| Compound | Space group | Method | Result |
|---|---|---|---|
| As3B4InPSb | No. 1 | DFT-PBEsol | theoretical Vickers hardness (Hv, empirical model) 12.73 GPa; speed of sound (longitudinal, polycrystalline) 6.351 km/s; transverse elastic wave velocity in the polycrystal 3.904 km/s; θD from the mean sound velocity 508.2 K |
| AgBa2Ca6Zn3 | No. 107 | PET-OMAD-S (machine-learned potential) | average volume per atom 31.7 Å^3/atom |